- Hf2P3S in No. 129: r2SCAN+rVV10 formation enthalpy -1.19 eV atom⁻¹
- CuBeBr3 in No. 136, selenium incorporated on the bromine sublattice (SeBr): r2SCAN+rVV10 width of the acceptor-related luminescence band at room temperature 0.35 eV, Huang-Rhys factor of the defect 8.3